When Ru$_{3}$Al$_{2}$Si [Cmmm, orthorhombic] is calculated with DFT (r2SCAN), the G is 132 GPa and the Young modulus is 335 GPa.

We ran hybrid DFT (HSE06) on MgZr$_{2}$O$_{5}$ [Cmcm, orthorhombic] and found that its theoretical energy band gap is 6.04 eV.

When the Cs$_{2}$WSe$_{4}$ (210) surface [Pnma, orthorhombic] is calculated with r2SCAN+rVV10, the surface energy is 0.24 J m⁻².

When Ba$_{3}$Mo$_{2}$O$_{8}$ [C2, monoclinic] is calculated with r2SCAN+U, the volume is 16.9 Å³/atom.

We ran DFT (r2SCAN) on MgPd$_{3}$P$_{2}$ [C2/m, monoclinic] and found that its volume is 15.9 Å³/atom.

When Na$_{2}$MgGeO$_{4}$ [I$\bar{4}$, tetragonal] is calculated with DFT (r2SCAN), the G is 28.1 GPa and the Young modulus is 73.9 GPa.

We ran r2SCAN+rVV10, harmonic on ordered AgIn$_{0.5}$Al$_{0.5}$Te$_{2}$ [I$\bar{4}$, tetragonal] and found that its r2SCAN frequency of the lowest optical mode at Γ (negative values denote imaginary frequencies) is 27 cm⁻¹, its highest zone-centre mode frequency from r²SCAN, neglecting LO–TO splitting is 304 cm⁻¹, its lowest wavenumber of the cell-doubling phonons calculated with r2SCAN (negative if imaginary) is 25 cm⁻¹, its phonon ω$_{min}$ (r2SCAN, negative if imaginary, else 0) is 0 cm⁻¹, its ω$_{max}$ (r2SCAN) is 317 cm⁻¹ and its average phonon frequency ⟨ω⟩ calculated with r2SCAN is 123 cm⁻¹.

When CoAsP [P2$_{1}$/c, monoclinic] is calculated with DFT (r2SCAN), the net magnetic moment μ is 0.00 μB/atom.

We ran DFT (r2SCAN) on Cu2GaAlSe4 [I-4] and found that its net magnetic moment μ is 0.00 μB/atom.

When the NbRhSb (110) surface [F$\bar{4}$3m, cubic] is calculated with DFT (r2SCAN), the surface energy is 1.09 J m⁻².

We ran r2SCAN+rVV10 on a (102)-oriented surface of silver hexafluorotantalate (AgTaF$_{6}$) [P4$_{2}$/mcm, tetragonal] and found that its ionization energy is 7.73 eV.

When quartz-type gallium(III) phosphate is calculated with G₀W₀@r2SCAN, before the exciton, the theoretical fundamental gap from G0W0 without electron–hole interaction is 8.31 eV.

When SbP$_{3}$O$_{9}$ [Cc, monoclinic] is calculated with diffusion Monte Carlo on cohesion (with LDA's fixed nodes, against r2SCAN), the diffusion Monte Carlo correction to the cohesive energy is -0.02 eV/atom.

When VP2 [C2/m] is calculated with DFT (r2SCAN), the B$_{0}$ is 160 GPa.

When the KZrS$_{2}$F (10$\bar{4}$) surface [P2$_{1}$/m, monoclinic] is calculated with r2SCAN+rVV10 (remark: perhaps lowered by a distortion), the surface energy is 0.40 J m⁻².

We ran r2SCAN+rVV10 on the RbNa$_{2}$YI$_{6}$ (10$\bar{1}$7) surface [R3, rhombohedral] and found that its surface energy is 0.20 J m⁻².

When Ba$_{3}$Sc$_{2}$O$_{7}$ [I4/mmm, tetragonal] is calculated with DFT (r2SCAN), the volume is 15.8 Å³/atom.

When ordered Ba$_{0.5}$Sr$_{0.5}$F$_{2}$ [I4$_{1}$/amd, tetragonal] is calculated with DFT (r2SCAN), the G is 29 GPa and the Young modulus is 77 GPa.

We ran diffusion Monte Carlo on cohesion (with LDA's fixed nodes, against r2SCAN+rVV10) on MgI$_{2}$·2H$_{2}$O [C2/m, monoclinic] and found that its diffusion Monte Carlo correction to the cohesive energy is -0.06 eV/atom.

When FeTaTe3 [P21/m] is calculated with r2SCAN+rVV10, the G is 22 GPa and the Young modulus is 52 GPa.

We ran DFT (r2SCAN) on the RbCr$_{3}$S$_{5}$ (100) surface [C2/m, monoclinic] (remark: may be polar) and found that its surface energy is 0.63 J m⁻².

When the Hf$_{2}$Co$_{17}$ (12$\bar{3}$2) surface [R$\bar{3}$m, rhombohedral] is calculated with DFT (r2SCAN), the surface energy is 2.48 J m⁻².

We ran DFT (r2SCAN) on the SrP (11$\bar{2}$1) surface [P$\bar{6}$2m, hexagonal] (remark: may be polar) and found that its surface energy is 0.85 J m⁻².

We ran DFT (r2SCAN) on Ag$_{3}$AsSe$_{4}$ [Pmn2$_{1}$, orthorhombic] and found that its theoretical energy band gap is 0.31 eV.

Experimentally, WSi2 (I4/mmm) has a work function of 4.62 eV. When the tetragonal tungsten silicide (110) surface [I4/mmm, tetragonal] is calculated with DFT (r2SCAN), the E$_{vac}$ − E$_{F}$ is 4.22 eV.

We ran r2SCAN+rVV10 on the Dy$_{5}$Pb$_{3}$N (10$\bar{1}$1) surface [P6$_{3}$/mcm, hexagonal] and found that its surface energy is 1.25 J m⁻².

We ran DFT (r2SCAN) on the V$_{8}$MoTc$_{2}$ (112) surface [C2/m, monoclinic] and found that its E$_{vac}$ − E$_{F}$ is 4.76 eV.

When NdPtAl$_{3}$ [I4mm, tetragonal] is calculated with r2SCAN+rVV10, the volume is 19.6 Å³/atom.

When Ac$_{2}$C$_{2}$Te [C2/c, monoclinic] is calculated with DFT (r2SCAN), the B$_{0}$ is 62 GPa.

When Sc$_{5}$As$_{4}$Te [Immm, orthorhombic] is calculated with DFT (r2SCAN) (remark: the crystal is unstable), the negative of the reaction energy for H$_{2}$ uptake is 0.87 eV per molecule.

When V$_{2}$Si$_{2}$O$_{7}$ [P$\bar{1}$, triclinic] is calculated with hybrid DFT (HSE06), the theoretical E$_{g}$ (direct) is 3.25 eV, the density ρ is 3.80 g/cm³ and the energy relative to the most stable decomposition products is 61 meV atom⁻¹.

When Ni$_{2}$V$_{8}$O$_{15}$ [C2/c, monoclinic] is calculated with DFT (r2SCAN), the net magnetic moment μ is 0.40 μB/atom.